crystal; symmetry; system; method; remark; number of singly occupied orbitals in the 0 charge state; number of singly occupied orbitals in the -1 charge state
Sc4In2O9; P-3c1; Mg-on-Sc substitution, Wyckoff position 4d (1/3, 2/3, 0.31); r2SCAN with HSE06 band edges; further charges may be stable; 1; 0.00